First-principles data

| Compound | Theory | d(ad–W), shortest, most stable site [Å] | Adsorption height at the most stable site, measured from the clean surface's topmost atom [Å] | net atomic charge from Bader analysis at the most stable site [e] | Absolute Hirshfeld spin moment of the adatom at its most stable site [Bohr magnetons] |
|---|---|---|---|---|---|
| gold adatom on tungsten (211) | PBEsol | 2.64 | 1.39 | -0.65 | 0.00 |